Computed values

surface reaction CH2NH2* → CHNH2* + H* over η2-CuAl(001) (Al/Cu termination, b < c < a setting) by RPBE//rev-vdW-DF2 (remark: a much lower path may exist) => reaction barrier measured from the adsorbed reactant 1.67 eV